Within PBEsol, cubic RuVCoGa (F-43m, No. 216) is found to have an atomic volume of 12 Å³/atom.

Within EAM (force field), tetragonal Fe2PtPdNi4 (P4/mmm, No. 123) is found to have an incompressibility of 163 GPa.

Cd7HgS7Se (R3m) (+1% uniaxial strain along [0001]) was studied in PET-OMAD-S (machine-learned potential), where its atomic volume equals 25 Å³/atom.

Within PBEsol, K2CdGeSe3S (Cmm2) is found to have a ΔEf of -0.8 eV/atom.

cubic Cs3SO4H (P-43m, No. 215) (-1% [111] uniaxial strain) was studied in HSE06, where its calculated Eg equals 3.9 eV.

orthorhombic MgCdTe2 (Amm2, No. 38) was studied in r²SCAN, where its harmonic average of the effective mass of holes over crystal directions equals 0.495 m_0, its Voigt–Reuss–Hill shear modulus equals 9.90 GPa, its polycrystalline Young's modulus (Hill) equals 25.84 GPa, its Poisson's ratio νH in the Hill approximation equals 0.305 and its longitudinal wave speed cL in a polycrystal equals 2.752 km/s.

Within r²SCAN, Mo4Ir2PtAg (Pmm2) (+0.75% biaxial strain in the (001) plane) is found to have a near-Fermi-level density of states (DOS, window half-width ≈ 0.2 eV) of 0.552 states/eV per atom, a strain energy Es of 2.894 meV/atom and a mean in-plane stress (negative in compression) of 4.221 GPa.

cubic BaSrHgSi (F-43m, No. 216) was studied in r²SCAN, where its Voigt–Reuss–Hill shear modulus equals 22.74 GPa, its polycrystalline Young's modulus (Hill) equals 56.00 GPa, its C11 equals 66.72 GPa, its C12 equals 18.79 GPa and its C44 equals 21.95 GPa.

Within AK13, rhombohedral Sn5SiN8 (R-3m, No. 166) is found to have a harmonic average of the effective mass of holes over crystal directions of 0.947 m_0.

Within r²SCAN, MgCu4P2 (R-3m) is found to have a ΔEf of -0.2 eV/atom.

tetragonal W4Ru3Co (I4/mmm, No. 139) was studied in r²SCAN, where its near-Fermi-level density of states (DOS, window half-width ≈ 0.2 eV) equals 0.876 states/eV per atom.

Within r²SCAN, orthorhombic AgTlMnTe2 (F222, No. 22) (under 0.5 GPa) is found to have an atomic volume of 29 Å³/atom.

Within r²SCAN, cubic Ni2GeO4 (nickel germanate) (Fd-3m, No. 227) is found to have an atomic volume of 10 Å³/atom.

Within HSE06@PBE, a sheet of PbI2 (+0.5% biaxial strain in its plane) is found to have an ionization potential (IP) of 6.9 eV.

Within PET-OMAD-S (machine-learned potential), Mg2IrRhZn4 (Amm2) is found to have an incompressibility of 86 GPa.

Within r²SCAN+rVV10, MgTeMoO6 (P21212) (+1% biaxial strain in the (001) plane) is found to have a strain energy Es of 1.583 meV/atom and a mean in-plane stress (negative in compression) of 2.254 GPa.

Within PET-MAD-S 1.6 (machine-learned potential), Al5N2PAs2 (Imm2) is found to have a ΔEf of -0.7 eV/atom.

Within PBEsol, monoclinic Pt4AgPdSi2 (Cm, No. 8) is found to have a mass density of 14.76 g/cm³, a mean distance to the closest neighbouring atom of 2.396 Å, a lattice parameter a of 7.705 Å, a cell length b of 7.759 Å, a c-axis length of 5.446 Å and an angle between the a and c axes of the conventional cell of 133.5 deg.

rhombohedral KRhSe2 (R-3m, No. 166) was studied in PET-OMAD-S (machine-learned potential) (remark: without LO-TO splitting), where its highest-frequency Γ mode without LO–TO splitting equals 229 cm⁻¹.

Within r²SCAN, WGeO4 (Pnna) is found to have an atomic volume of 13 Å³/atom.

Within PBEsol, Pt6Cu2Zn (Fmmm) (remark: without LO-TO splitting) is found to have a highest-frequency Γ mode without LO–TO splitting of 231 cm⁻¹.

Rn (Im-3m) was studied in r²SCAN+D3(BJ), where its atomic volume equals 68 Å³/atom.

monoclinic PtTlSe (C2/m, No. 12) was studied in r²SCAN, where its lattice parameter a equals 12.98 Å, its cell length b equals 3.748 Å, its c-axis length equals 6.466 Å, its mass density equals 10.13 g/cm³, its mean distance to the closest neighbouring atom equals 2.600 Å and its angle between the a and c axes of the conventional cell equals 94.55 deg.

Within OFR2, A15 Ti3Ir (+2% [001] uniaxial strain) is found to have a near-Fermi-level density of states (DOS, window half-width ≈ 0.2 eV) of 1.314 states/eV per atom.

Within HSE06, tetragonal Co2Ir (I4/mcm, No. 140) is found to have a calculated Eg of 0.0 eV.

trigonal Sr2ZnH6 (P-3m1, No. 164) was studied in SevenNet-0 (machine-learned potential), where its atomic volume equals 12 Å³/atom.

Within r²SCAN+D3(BJ)-ATM, triclinic C8H12O4 (P-1, No. 2) (under 6 GPa) is found to have an average electron effective mass of 2.92 m_0.

Within r²SCAN, rhombohedral AgRhSe2 (R-3m, No. 166) is found to have a mass density of 7.873 g/cm³, a mean distance to the closest neighbouring atom of 2.610 Å, a lattice parameter a of 3.679 Å and an average Ag-site bond length (6 nearest neighbors) of 2.899 Å.

Within r²SCAN, orthorhombic Ca4Ga3Ge (Pmm2, No. 25) (lattice fixed to that of Sr4Ga3Ge) is found to have a calculated Eg of 0.0 eV.

Within HSE06+D3, monoclinic TlInCl6 (C2, No. 5) is found to have a lattice parameter a of 6.555 Å, a cell length b of 11.35 Å, a c-axis length of 6.548 Å, a mass density of 3.839 g/cm³, a mean distance to the closest neighbouring atom of 2.540 Å and an angle between the a and c axes of the conventional cell of 109.1 deg.

Within PBEsol+DMFT, V2Co4PtGeSi4 (I4mm) is found to have a calculated Eg of 0.0 eV.

Within LDA (VWN), RbFeI3 (P63/mmc) (spins up-up-down-down) is found to have a calculated Eg of 0.0 eV.